DFT results

Al3Zn3Hf in R-3m, no. 166 by DFT-HSE06 => ΔEf -0.17 eV per atom
GaAuZr (110) surface in F-43m, no. 216, 8.8 Å thick layer by DFT-PBEsol => surface formation energy 1.92 J/m2
K2CeAg2S4 in C2/m by PET-OMat-S (machine-learned potential) => bulk modulus B0 34 GPa
CoRuHfSc (110) surface in F-43m, no. 216, 8.9 Å thick layer by HISS+SOC => DOS near EF (about ±0.2 eV) 0.393 states/eV per atom
Sn5Cd4GeO16 in P-1, no. 2, neutral oxygen monovacancy (site 8 of 8), 26-site supercell, all Δμ = 0 relative to the elemental phases by DFT-HSE06 => E_form 2.88 eV
magnesium pyrosulfate in P-1, no. 2, selenium at the sulfur position (4-fold site), 1 out of 8 by DFT-PBEsol => substitutional energy 3.35 eV
L10 HgPd by MACE-MPA-0 (machine-learned potential) => bulk modulus B0 112 GPa
AuTi4SbN2 in P-6m2, no. 187, neutral antimony monovacancy, 32-site supercell, all Δμ = 0 relative to the elemental phases by r2SCAN+SOC (remark: doubtful: the cell, or its vacuum, may be too small for this result) => E_form 0.28 eV
CoFe2Mn (110) surface in Pmm2, no. 25, 5.7 Å thick layer by PET-OMat-S (machine-learned potential) => surface formation energy 2.66 J/m2
ZrTi2CrN4 in P4/mmm, no. 123, neutral zirconium monovacancy, 32-atom simulation cell by r2SCAN+rVV10 (remark: doubtful) => total magnetic moment per cell 10.88 Bohr magnetons
trirutile Bi2MgO6 (001) surface, 14.7 Å thick layer by DFT (LDA) => IP 6.83 eV
W5As4, (110) surface slab, film thickness ~14 Å by mBEEF => vacuum work function 4.29 eV
Zn2SrAs2, (100) surface slab, about 8 Å thick, orientation given in the ordered crystal's axes, with phosphorus in place of the outermost arsenic by DFT-r2SCAN => IP 3.68 eV
CaInGaF6 in P312, neutral H interstitial, 27-atom cell by SCAN+rVV10 => total magnetic moment per cell 1 Bohr magnetons, largest on-site spin moment 0.378 Bohr magnetons
Ti3ZrN4 in Pmmm, no. 47, bismuth at the titanium position (site 1 of 2), 1 out of 12 by DFT (LDA) => DOS near EF (about ±0.4 eV) 0.372 states/eV per atom
VZnO3 (100) surface in Pnma, no. 62, 7.7 Å thick layer by DFT-r2SCAN => surface formation energy 0.95 J/m2
Pt4Co5 (100) surface in I4/mmm, no. 139, 7.8 Å thick layer by PBEsol+DMFT => calculated electronic band gap 0.00 eV
CaGe2O5 in Pbam, Mn substituting for Ca, 1 in 4 by DFT (LDA) => total magnetic moment per cell 5 Bohr magnetons, largest on-site spin moment 4.816 Bohr magnetons
Zn2CdRb2O4 (110) surface in C2/m, no. 12, 6.5 Å thick layer by DFT-PBEsol => IP 4.09 eV
Sr2Zr2Sb2OF2 in I4/mmm by SOGGA => DOS near EF (about ±0.2 eV) 0.335 states/eV per atom
TaTi7C4 in R3m, no. 160, neutral nitrogen interstitial, 24-site supercell, all Δμ = 0 relative to the elemental phases by DFT-PBEsol => E_form -4.26 eV
AuTa4C3 in P63/mmc, no. 194 by PET-OMAD-S (machine-learned potential) => elastic stiffness constant C44 111.5 GPa, VRH Poisson's ratio 0.297
Ti7ZrN8 in Cmmm, no. 65, neutral titanium monovacancy (site 2 of 4), 32-atom simulation cell by DFT-PBEsol => DOS near EF (about ±0.4 eV) 0.372 states/eV per atom
Ni2PdIrSi2 in P4mm, no. 99, neutral palladium-on-nickel antisite, 24-site supercell, all Δμ = 0 relative to the elemental phases by BLYP (remark: doubtful: it includes the strain energy of another functional's geometry) => E_form 1.13 eV